DFT results

single Mo atom on freestanding 1T-TiS₂ monolayer with one S vacancy in the top S layer was studied in HSE06+rVV10 on r2SCAN+rVV10 geometries (remark: not checked against measurements; assumes that the spin changes freely), where its barrier to pass through the sheet from its deepest site equals 1.65 eV.
Within r2SCAN+rVV10, the band of the symmetric B-H stretch of BH2 bonded to Si (one mode per cell) at the reacting site after the step BH3(g) → BH2* + H* (at two bonded surface atoms (bare Si and bare Si)) on H-terminated Si(110) (apart from the reaction site) (1.3 nm² cell) (remark: the product may have lower forms) is found to have a harmonic wavenumber of 2565 cm-1, an anharmonic wavenumber (Morse estimate) of 2466 cm-1 and a harmonic wavenumber with D in place of H of 1858 cm-1.